| crystal | space group | theory | result |
|---|---|---|---|
| Mg5As3H | R3m | r2SCAN+rVV10 | computed minimum vertical gap between the valence and conduction bands 1.97 eV |
| CrMnFe4As2 | P21/m | r2SCAN | total magnetic moment per atom 0.00 Bohr magnetons per atom |